formula	symmetry	method	result
AlCo2Fe2GaV2	P-4m2	r2SCAN meta-GGA	quadrupole coupling size (Al) 0.147 MHz; highest NQR line (Al) 0.044 MHz
Fe6GaSi	P4/mmm	r2SCAN meta-GGA	plasma frequency 3.87 eV; rms Fermi velocity 4.03 ×10⁵ m/s; resistivity times mean free path 14.9 ×10⁻¹⁶ Ω m²; lowest plasma frequency 3.80 eV; highest plasma frequency 3.91 eV; resistivity times mean free path along best axis 14.4 ×10⁻¹⁶ Ω m²
Mg2Co3Si	P63/mmc	r2SCAN meta-GGA	mean Bader charge (Mg) 1.60 e; mean Bader charge (Co) -0.81 e; mean Bader charge (Si) -0.75 e
Cd3MgTe4	I-42m	r²SCAN+rVV10	electron density of states mass 0.13 m_e; effective density of conduction states at 300 K 1.2e+18 per cm³; distance to the next conduction band 1.21 eV; hole mass 0.67 m_e; hole density of states mass 1.9 m_e; effective density of valence states at 300 K 6.5e+19 per cm³
AuPd3Zr2	P4mm	r2SCAN meta-GGA	states at Fermi level with spin-orbit coupling 0.30 per eV per atom
Li2IrCl6 (lithium hexachloroiridate(IV))	Pnnm	HSE06 hybrid DFT	calculated band gap 1.22 eV
LaNi2Sn	Pmma	r2SCAN meta-GGA	formation energy -0.49 eV per atom
NbFeRu2	Fm-3m	r2SCAN meta-GGA	mean Bader charge (Nb) 1.29 e; mean Bader charge (Fe) 0.49 e; mean Bader charge (Ru) -0.89 e
Rb2SnTe2Se	P-1	HSE06 hybrid DFT	calculated band gap 2.27 eV
La2Pt2Ag3	C2/m	r2SCAN meta-GGA	formation energy -0.67 eV per atom
Sr2Cu4AgGe3	P-4m2	r2SCAN meta-GGA	field gradient Vzz (Sr) 1.23 ×10²¹ V/m²; field gradient's asymmetry (Sr) 0.98; quadrupole coupling size (Sr) 9.05 MHz; highest NQR line (Sr) 1.38 MHz; field gradient Vzz (Ag) 9.52 ×10²¹ V/m²; field gradient's asymmetry (Ag) 0.00
ZnAlON	Pmc21	r2SCAN meta-GGA	elastic constant (C11) 309 GPa; elastic constant (C12) 117 GPa; elastic constant (C13) 95.7 GPa; elastic constant (C22) 274 GPa; elastic constant (C23) 117 GPa; elastic constant (C33) 307 GPa